{"formula": "Cs2SnI3Br", "sg": "I4mm, tetragonal", "xc": "SevenNet-0 (machine-learned potential)", "lowest optical phonon at the zone centre (negative if imaginary) [cm⁻¹]": -27.91}